DFT results

An O atom (bonded to 1 Ga and 2 Zn; 3.12 Å from the defect) at an O vacancy holding one H (charge +1; as H on metal; the missing O was bonded to 1 In and 2 Ga; nearest metals Ga at 1.5 Å, Ga at 2.0 Å, In at 2.5 Å, In at 3.2 Å and Ga at 3.6 Å) in amorphous InGaZnO4 (cooled at 3 K/ps) was studied in r2SCAN (remark: such values missed their lab check; a learned potential made the glass; includes a lasting rearrangement of the glass), where its ¹⁷O NMR quadrupolar coupling parameter C_Q equals 4.71 MHz and its ηQ equals 0.31.